{"compound": "Ni5TiSb", "space_group": "P4/mmm", "method": "HSE06", "volume [Å³ per atom]": 13.1}
{"compound": "MgCdZn2Se4", "space_group": "P3m1", "method": "PBEsol", "volume [Å³ per atom]": 24.7}
{"compound": "Ir4CaSrGe4", "space_group": "Cmmm", "system": "+1% biaxial strain in the (001) plane", "method": "optB88-vdW", "volume [Å³ per atom]": 19.3}
{"compound": "PdPtH6", "space_group": "R-3", "system": "+1.6% biaxial strain in the (10-10) plane", "method": "PBEsol", "volume [Å³ per atom]": 8.2}